Simulation summary

When MgO2Pd in R-3m is calculated with PBEsol, the ρ_calc is 6.540 g/cc, the mean nearest-neighbor separation is 2.135 Å, the a is 3.070 Å, the unit cell dimension c is 15.19 Å and the average distance from the Pd site to its 6 nearest neighbors is 2.276 Å.